First-principles data

According to PBEsol, F substituting for N (site 1 of 3) in Hf6VCN6 (I4/mmm) (16.7% F) has a density of states within about 0.4 eV of the Fermi energy of 0.386 states/eV per atom.
According to r2SCAN, a slab cut parallel to the (0001) plane of MoPt$_{3}$Pd$_{3}$ (roughly 9 angstroms thick, using the ordered phase's crystallographic axes, outermost palladium atoms replaced by copper) has a density of states within about 0.2 eV of the Fermi energy of 0.794 states/eV per atom.
At the LDA level, a (11$\bar{2}$0)-oriented surface of VCo$_{2}$Si$_{3}$ (R3m) (slab thickness = 7.5 Å) (remark: doubtful: it includes the strain energy of another functional's geometry) shows a surface energy γ of 2.46 J/m2.
At the r2SCAN+rVV10 level, the V$_\text{Al}^{0}$ defect (site 1 of 2) in Ga$_{4}$Al$_{2}$PAs$_{5}$ (P1) (24-atom cell, chemical potentials of the pure elements) (remark: doubtful: it includes the strain energy of another functional's geometry) shows a formation energy E$_{f}$ of 4.21 eV.
According to MS-PBEl, the (110) surface of Li2CdSb (Fm-3m) (7.1 Å film) has a density of states within about 0.2 eV of the Fermi energy of 0.312 states/eV per atom.
At the PBEsol level, a sheet of NbWSnS6 shows a work function φ of 5.81 eV.
At the WC level, a (101)-oriented surface of BaMgAu (P4/nmm) (slab thickness = 4.0 Å) shows a work function φ of 3.10 eV.
At the TASK level, the Pb$_\text{Li}$ defect in LiHFeAsO$_{5}$ (P$\bar{1}$) (1 of 4 replaced) (remark: not the ground state) shows a net spin magnetisation per cell of 19 μ_B and a maximum spin magnetic moment on a single atom of 4.251 μ_B.
At the PET-OMAD-S (machine-learned potential) level, ZrTi$_{6}$Sn$_{3}$Si (R3m) shows a formation energy of -0.55 eV/atom.
According to r2SCAN, a (010)-oriented surface of Na$_{2}$CN$_{2}$ (C2/m) (slab thickness = 9.9 Å) has a calculated lowest direct bandgap of 3.506 eV.
According to r2SCAN, a (101)-oriented surface of Ru$_{2}$Al$_{3}$ (I4/mmm) (slab thickness = 6.0 Å) has a density of states within about 0.2 eV of the Fermi energy of 0.465 states/eV per atom.
According to LDA, a slab cut parallel to the (10$\bar{1}$0) plane of Ni$_{2}$InGa$_{2}$ (roughly 11 angstroms thick, using the ordered phase's crystallographic axes, outermost gallium atoms replaced by lead) has a work function φ of 4.36 eV.